Simulation summary

| Formula | Space group | System | Method | Result |
|---|---|---|---|---|
| cubic perovskite BaMoO3 | Pm-3m, cubic | at a pressure of 10 GPa | PW91+U | average DOS within approximately ±0.2 eV of the Fermi level 0.371 states/eV per atom |
| LaAuAl3 | I4mm, tetragonal | at a pressure of 6 GPa | r2SCAN+rVV10 | average DOS within approximately ±0.2 eV of the Fermi level 0.227 states/eV per atom |
| ZrNb2MoN4 | P2/m, monoclinic | lattice fixed to that of TiNb2MoN4 | WC | average DOS within approximately ±0.2 eV of the Fermi level 0.273 states/eV per atom |
| GeSi3C6 | Cm, monoclinic | +2% (001) biaxial strain, out-of-plane dimension fixed | AM05 | average DOS within approximately ±0.2 eV of the Fermi level 0.162 states/eV per atom |
| Co2Ni2SiGe3 | Pm | - | DFT (PBE) | average DOS within approximately ±0.2 eV of the Fermi level 0.377 states/eV per atom |
| rock-salt VC | Fm-3m, cubic | - | rev-vdW-DF2 | average DOS within approximately ±0.2 eV of the Fermi level 0.570 states/eV per atom; Fermi velocity averaged over the Fermi surface 4.646 10⁵ m/s |
| PtCu6 | R-3m, rhombohedral | - | revTPSS | average DOS within approximately ±0.2 eV of the Fermi level 0.329 states/eV per atom |
| WMo2SnTe8 | - | freestanding sheet, in-plane uniaxial ε = +2.25%, ⊥ shortest lattice translation | DFT-LDA | average DOS within approximately ±0.2 eV of the Fermi level 0.533 states/eV per atom |
| hexagonal close-packed Li | - | applied [11-20]–[1-100] shear of +5.4% | DFT (PBE) | average DOS within approximately ±0.2 eV of the Fermi level 0.487 states/eV per atom; Fermi velocity averaged over the Fermi surface 7.628 10⁵ m/s; energy difference ΔE with respect to the unstrained lattice 1.512 meV/atom; shearing stress 0.401 GPa |
| RuNbN2 | P3m1, trigonal | at a pressure of 9 GPa | SCAN | average DOS within approximately ±0.2 eV of the Fermi level 0.365 states/eV per atom; Fermi velocity averaged over the Fermi surface 5.701 10⁵ m/s |
| B2 PdAl | Pm-3m | - | DFT-LDA | average DOS within approximately ±0.2 eV of the Fermi level 0.310 states/eV per atom; Fermi velocity averaged over the Fermi surface 10.00 10⁵ m/s |
| W2Ti2Si3Ge | Pmm2 | -2% biaxial strain in the (010) plane | DFT (PBE) | average DOS within approximately ±0.2 eV of the Fermi level 0.364 states/eV per atom |